crystal  space group  functional  hole eff. mass (directional harmonic avg.) [mₑ]
orthorhombic Al₃As₂Sb  #36  LDA  0.253